Calculated properties

1. intermetallic MgLa₂Zn [P4/mmm, no. 123]: MACE-MPA-0 (machine-learned potential) lowest optical phonon at the zone centre (negative if imaginary) 72.62 cm⁻¹
2. Nb2GaAl3 [R-3m], on the lattice of Hf2GaAl3: DFT-PBEsol lowest optical phonon at the zone centre (negative if imaginary) 62.20 cm⁻¹
3. VAg2 [Cmcm]: DFT-HSE06 (remark: not the ground state; doubtful: the cell isn't fully relaxed) lowest optical phonon at the zone centre (negative if imaginary) 48.12 cm⁻¹
4. potassium rubidium copper oxide (KRb₂CuO₂) [I4/mmm, no. 139]: SOGGA lowest optical phonon at the zone centre (negative if imaginary) 59.33 cm⁻¹
5. chromium silicide (Cr₃Si) [Pm3̄n, no. 223], -3.6% (001) biaxial strain: SOGGA lowest optical phonon at the zone centre (negative if imaginary) 228.9 cm⁻¹
6. intermetallic TiWNi₂Zn₂ [P3̄m1, no. 164]: SevenNet-0 (machine-learned potential) lowest optical phonon at the zone centre (negative if imaginary) 73.18 cm⁻¹
7. strontium copper silicide (SrCuSi) [P6₃/mmc, no. 194]: DFT-PBEsol lowest optical phonon at the zone centre (negative if imaginary) 83.81 cm⁻¹
8. vanadium fluoride (VF₅) [Cc, no. 9], at p = 1.5 GPa: r2SCAN+D3(BJ) lowest optical phonon at the zone centre (negative if imaginary) 12.50 cm⁻¹
9. MgPbHgSnTe₄ [P2/m, no. 10]: DFT-PBEsol (remark: doubtful: differences from other cells or methods may come from unequal k-meshes, smearings or other settings) lowest optical phonon at the zone centre (negative if imaginary) 20.79 cm⁻¹
10. Ca4AsP11 [P1], -2% biaxial strain in the (100) plane: DFT-PBEsol lowest optical phonon at the zone centre (negative if imaginary) 61.65 cm⁻¹
11. alpha-GaTe, uniaxial [010] strain of +4.5%, laterally clamped: rVV10 lowest optical phonon at the zone centre (negative if imaginary) 38.10 cm⁻¹
12. Hg₇S₃Te₄ [Imm2, no. 44]: DFT-PBEsol lowest optical phonon at the zone centre (negative if imaginary) 15.04 cm⁻¹
13. Sr4PtAu [P4/mmm]: DFT-PBEsol lowest optical phonon at the zone centre (negative if imaginary) 40.46 cm⁻¹, resistivity from phonons at 300 K (in the basal plane) 34.01 μΩ cm, resistivity from phonons at 300 K (along c) 32.16 μΩ cm, electron-phonon coupling constant λ 0.363, electrons' mean free path at 300 K 8.606 nm
14. intermetallic LiTaIrAl [F4̄3m, no. 216], at p = 12 GPa: PBEsol+D3(BJ)-ATM lowest optical phonon at the zone centre (negative if imaginary) 202.0 cm⁻¹, birefringence (extraordinary less ordinary index) 0.000
15. CdMgZnSSe₂ [Cc, no. 9], under uniaxial strain of +0.75% in the [010] direction: DFT-PBEsol lowest optical phonon at the zone centre (negative if imaginary) 45.83 cm⁻¹, mean electronic relative permittivity 6.067, long-wavelength refractive index (mean over directions) 2.463
16. Sr₃PBr₃ [Pm3̄m, no. 221]: DFT-r2SCAN lowest optical phonon at the zone centre (negative if imaginary) 32.58 cm⁻¹, mean electronic relative permittivity 4.162, long-wavelength refractive index (mean over directions) 2.040, birefringence (extraordinary less ordinary index) 0.000